First-principles data

Task: estimate the PBEsol ΔSCF on HSE06 geometries result for a Si atom (bonded to 2 O at 1.60 to 1.62 Å and 2 N at 1.67 to 1.80 Å; bonded to the added O; 0.8 Å into the amorphous Si3N4 from the interface) at a Si dangling bond (backed by two N and one O) with added O (charge -1; 0.1 Å into the amorphous Si3N4 from the interface) in a stack of SiO$_2$/Si$_3$N$_4$ (remark: atoms' shifts narrowly missed their lab check; one small model of the interface; a lower structure may be missing; the frozen core made Si's shifts 12% too large in test molecules).
Answer: Si 2p binding energy shift with respect to the same atom without the defect 0.16 eV, initial-state Si 2p binding energy shift relative to the same atom in the defect-free structure 0.09 eV and final-state contribution to the Si 2p core-level shift relative to the same atom without the defect 0.07 eV

Q: What does r2SCAN ΔSCF on HSE06 geometries give for a Si atom (bonded to 4 O at 1.58 to 1.73 Å; 2.6 Å from the defect's centre; 0.7 Å into the amorphous SiO2 from the interface) at an O vacancy (charge +2; 1.9 Å into the amorphous SiO2 from the interface) in a stack of m-HfO$_2$(001) on a-SiO$_2$ (remark: atoms' shifts narrowly missed their lab check; one small model of the interface; includes a wider rearrangement of the stack; the frozen core made Si's shifts 12% too large in test molecules; not converged with the cell's size)?
A: The Si 2p binding energy shift with respect to the same atom without the defect is 0.66 eV.

Q: What does PBEsol ΔSCF on HSE06 geometries give for a Si atom (bonded to 4 Si at 2.31 to 2.35 Å; 4.0 Å from the defect's centre; 4.2 Å into the Si from the interface) at a Si vacancy (charge -1; spin moment 1 μB; 0.9 Å into the Si from the interface) in a stack of Si(111) with an overlayer of SiO$_2$ (remark: atoms' shifts narrowly missed their lab check; one small model of the interface; the mean of any spin-split line; the carrier is trapped on other atoms nearby; the frozen core made Si's shifts 12% too large in test molecules; not converged with the cell's size)?
A: The Si 2p binding energy shift with respect to the average in the interior of defect-free silicon is -0.49 eV.

Q: What does HSE06 ΔSCF on r2SCAN geometries give for a Ni–S defect pair (Ni$_{\mathrm{i}}$–S$_{\mathrm{Si}}$) in Si (charge 0, atom: Si with 1 Ni at 2.29 Å, 3 Si at 2.35 to 2.40 Å and 1 S at 2.37 Å, 2.3 Å from the defect) (remark: such values missed their lab check; one k-point can split like atoms by about 0.3 eV; the frozen core may make Si's shifts 10 to 20% too large)?
A: The Si 2p core-level shift (CLS) referenced to the ideal bulk crystal is 0.68 eV.

Task: estimate the HSE06 ΔSCF result for a Si atom (bonded to 1 H at 1.47 Å, 2 O at 1.61 to 1.62 Å and 1 N at 1.72 Å; 1.9 Å from the defect's centre; 4.6 Å into the amorphous Si4O5N2 from the other interface) at an O vacancy (charge +1; spin moment 1 μB; 4.7 Å into the amorphous Si4O5N2 from the interface) in a stack of Si4O5N2 on Si(001) (remark: atoms' shifts narrowly missed their lab check; one small model of the interface; the mean of any spin-split line; atoms move off their sites; a bond of the stack has broken; the frozen core made Si's shifts 12% too large in test molecules; includes this model's interface dipole).
Answer: Si 2p binding energy shift with respect to the average in the interior of defect-free silicon 3.33 eV